Simulation summary

When the reaction Hf-O-H* + LaCp3 → Hf-O-La(C5H5)2* + CpH (next cycle's ligand exchange; following O-H* + HfCl4 → O-HfCl3* + HCl and then O-HfCl3* + H2O → O-HfCl2(OH)* + HCl and then O-HfCl2(OH)* + H2O → O-HfCl(OH)2* + HCl and then O-HfCl(OH)2* + H2O → O-Hf(OH)3* + HCl; the grafted Hf is bonded to one O and one OH of the surface) on α-cristobalite SiO2(101) with 4.9 single Si-OH groups per nm² (1.63 nm² cell) is calculated with r2SCAN+rVV10, the R(H-C) in the transition-state geometry, new bond is 1.34 Å, the R(La-O) in the transition-state geometry, new bond is 2.40 Å, the d(O–H) at the TS (bond cleaved) is 1.33 Å, the length of the shortest of 5 scissile La–C bonds in the TS geometry is 2.93 Å, the TS bond length r(La–C), longest of 5 bonds broken in the reaction is 3.03 Å and the lower bound on ν‡ (imaginary mode, absolute value) is 1073 1/cm.
We ran r2SCAN+rVV10 on the reaction Si-H* + AlMe3 → Si-AlMe2* + CH4 (ligand exchange on a hydrogen-ended surface) on hydrogen-terminated Si(111) surface with one H atom bonded to each topmost Si (1.15 nm² cell) and found that its saddle-point distance R(H···C) of the bond formed in the reaction is 1.59 Å, its saddle-point distance R(Al···Si) of the bond formed in the reaction is 2.77 Å, its TS bond length of the scissile Si-H bond is 1.83 Å, its TS bond length of the scissile Al-C bond is 2.10 Å and its imaginary wavenumber of the transition state (lower limit) is 1050 1/cm.
We ran r2SCAN+rVV10 on the reaction O-H* + HfCp2Cl2 → O-Hf(C5H5)Cl2* + CpH (HfCp2Cl2 = dichlorobis(cyclopentadienyl)hafnium) on β-Si3N4(0001) surface terminated with 6.0 OH nm⁻² and 6.0 NH nm⁻² (1.50 nm² cell) (remark: the slab has a lower form) and found that its H–C separation at the saddle point for the bond that forms is 1.35 Å, its Hf–O separation at the saddle point for the bond that forms is 2.16 Å, its dTS(O–H) of the bond cleaved in the reaction is 1.38 Å and its lower limit on the imaginary-mode wavenumber at the TS is 1189 1/cm.